Calculated properties

Formula & Case & Theory & Remark & Result \\
\hline
amorphous aluminum magnesium oxide (Al$_{0.68}$Mg$_{0.32}$O$_{1.34}$) & - & r²SCAN+rVV10 & a learned potential made the glass; this method failed its lab check; its conductivities tend to be low & vibrational thermal conductivity at 100 K in the Allen–Feldman model 0.592 W/m·K; vibrational thermal conductivity at 150 K in the Allen–Feldman model 0.934 W/m·K; vibrational thermal conductivity at 200 K in the Allen–Feldman model 1.19 W/m·K; vibrational thermal conductivity at 250 K in the Allen–Feldman model 1.37 W/m·K; vibrational thermal conductivity at 400 K in the Allen–Feldman model 1.67 W/m·K; vibrational thermal conductivity at 500 K in the Allen–Feldman model 1.76 W/m·K \\
amorphous Fe89Hf11 & - & DFT (r2SCAN) & a learned potential made the glass; some cells are partly ordered; this method failed its lab check & phononic thermal conductivity k$_{ph}$ at room temperature 0.69 W/m·K \\
amorphous Al$_{25}$Lu$_{14.7}$Si$_{4.9}$O$_{27.7}$N$_{27.7}$ & - & r²SCAN+rVV10 & a learned potential made the glass & mean Z*_Al 2.64 e; mean Z*_Lu 3.50 e; mean Z*_N -2.53 e; mean Z*_O -2.22 e; mean Z*_Si 2.99 e \\
amorphous Si$_{27.5}$Al$_{8.6}$Zr$_{3.1}$O$_{34}$N$_{26.7}$ & - & r²SCAN+rVV10 & a learned potential made the glass & harmonic specific heat at 500 K 0.895 kJ/(kg K); harmonic specific heat at 600 K 0.953 kJ/(kg K) \\
amorphous Se-Ge (22 at.% Ge, balance Se) & - & r²SCAN+rVV10 & a learned potential made the glass & harmonic specific heat at 100 K 0.218 kJ/(kg K); harmonic specific heat at 150 K 0.262 kJ/(kg K); harmonic specific heat at 200 K 0.284 kJ/(kg K); harmonic specific heat at 250 K 0.296 kJ/(kg K); harmonic specific heat at room temperature 0.303 kJ/(kg K); harmonic specific heat at 400 K 0.311 kJ/(kg K) \\
amorphous tin germanium indium zinc oxide (Sn$_{0.48}$Ge$_{0.2}$In$_{0.16}$Zn$_{0.16}$O$_{1.76}$) & - & r²SCAN+rVV10 & a learned potential made the glass; this method failed its lab check; its conductivities tend to be low & vibrational thermal conductivity at 600 K in the Allen–Feldman model 0.884 W/m·K \\
amorphous Ta-La-O (cation ratio Ta:La = 76:24) & - & r²SCAN+rVV10 & a learned potential made the glass & harmonic specific heat at 500 K 0.349 kJ/(kg K); harmonic specific heat at 600 K 0.361 kJ/(kg K) \\
amorphous silicon barium boron oxide (Si$_{0.74}$Ba$_{0.15}$B$_{0.11}$O$_{1.795}$) & - & r²SCAN+rVV10 & a learned potential made the glass & density 2.81 g/cm^3 \\
amorphous Ge-Te-Sb (32 at.% Te and 19 at.% Sb, balance Ge) & - & r²SCAN+rVV10 & a learned potential made the glass & harmonic specific heat at 100 K 0.187 kJ/(kg K); harmonic specific heat at 150 K 0.216 kJ/(kg K); harmonic specific heat at 200 K 0.230 kJ/(kg K); harmonic specific heat at 250 K 0.237 kJ/(kg K); harmonic specific heat at room temperature 0.241 kJ/(kg K); harmonic specific heat at 400 K 0.245 kJ/(kg K) \\
amorphous InGaZnO$_{4}$ & S$_{\mathrm{O}}$ center, site average & hybrid DFT (HSE06) & this method failed its lab check; a learned potential made the glass & effective Hubbard U in charge state +1 -1.54 eV \\
amorphous Cu-Hf (31 at.% Hf, balance Cu) & - & DFT (r2SCAN) & a learned potential made the glass & Kubo-Greenwood resistivity at room temperature 165 micro-ohm cm \\
amorphous As22Se78 & - & r²SCAN with HSE06's shift & a learned potential made the glass; this method failed a lab check: Tauc gap, between like materials & computed Tauc-plot optical bandgap 1.559 eV \\